Computed values

r2SCAN run on Au atom inserted into amorphous Cu50Ta50, initially placed in the largest voids and relaxed, averaged over sites (remark: a learned potential made the glass) finished: q_Bader(Au) at the energy minimum = -1.11 e, V_Bader(Au) at the energy minimum = 20.2 Å³, m_Au at the local minimum = 0.0 μ_B, distance from Au to its nearest neighbor at rest = 2.60 Å
r2SCAN run on CoSi2 (cobalt disilicide) (Fm-3m, #225), vacancy-mediated migration of Au, substituting for Si, as a complex with a vacant Si site finished: gold Bader net charge in the minimum-energy state = -0.94 e, local magnetic moment on Au in the most stable configuration = 0.0 μ_B, defect relaxation volume in the ground state = -2.7 Å³, minimum Au-Si distance in the ground state = 2.46 Å, minimum Au-Co distance in the ground state = 2.53 Å
r2SCAN+rVV10 run on one Au atom adsorbed on 2% biaxially tensile-strained free-standing pristine monolayer 1H-WSe2, at its landing site finished: Bader charge on the Au atom = -0.09 e, Hirshfeld spin moment of Au = 0.56 μ_B, net spin magnetization = 1 μ_B, nearest-neighbor Au–Se distance = 2.82 Å
r2SCAN run on TiC (Fm-3m), Au migration by the interstitial mechanism finished: net Bader charge of the Au atom in the transition state = -0.23 e, transition-state gold magnetic moment = 0.0 μ_B, saddle-point relaxation volume = 29.2 Å³, shortest Au-C interatomic distance at the saddle point = 1.93 Å, shortest Au-Ti interatomic distance at the saddle point = 2.26 Å
r2SCAN run on Au_Ta substitutional defect in amorphous Ta50Si20N30, averaged over the different sites (remark: a learned potential made the glass) finished: Bader charge on the Au atom = -0.80 e, Bader volume of Au = 20.6 Å³, atomic magnetic moment of Au = 0.0 μ_B, distance between Au and the closest atom = 2.43 Å
r2SCAN+rVV10 run on single Au atom on free-standing monolayer 1H-MoS2 with a V_MoS3 vacancy complex (one Mo and three neighbouring S, cut from the upper face), landing site when arriving from above finished: Bader charge on the Au atom = -0.13 e, Hirshfeld spin moment of Au = 0.01 μ_B, net spin magnetization = 1 μ_B, nearest-neighbor Au–S distance = 2.46 Å, nearest-neighbor Au–Mo distance = 2.67 Å
r2SCAN run on ZnO (zinc oxide), Au substituting for Zn, charge +1, atom: Au with 5 O at 2.05 to 2.51 Å, part of the defect finished: Au Bader charge q (ground state) = 1.05 e
r2SCAN+rVV10 run on single Au adatom on free-standing pristine monolayer h-BN under 4% biaxial tensile strain, at its landing site finished: Bader charge on the Au atom = -0.12 e, Hirshfeld spin moment of Au = 0.80 μ_B, net spin magnetization = 1 μ_B, nearest-neighbor Au–N distance = 2.35 Å
r2SCAN+rVV10 run on Au adatom on free-standing monovacancy graphene (one C atom missing), at its landing site finished: Bader charge on the Au atom = 0.26 e, Hirshfeld spin moment of Au = 0.39 μ_B, net spin magnetization = 1 μ_B, nearest-neighbor Au–C distance = 2.03 Å